## C12H12AgK5N2O22S4 (P-1)
r²SCAN+rVV10 results
B/G: 2.24
longitudinal wave speed c_L: 4.43 km/s
shear wave velocity: 2.35 km/s
mean sound velocity v_m: 2.62 km/s
Debye temperature: 346 K
minimum lattice thermal conductivity κ_min: 1.0 W m⁻¹ K⁻¹

## Ca1 Rh5 Sb2 (Immm)
r²SCAN results
elastic constant C11: 162 GPa
elastic constant C12: 108 GPa
elastic constant C13: 112 GPa
elastic constant C22: 257 GPa
elastic constant C23: 139 GPa
elastic constant C33: 190 GPa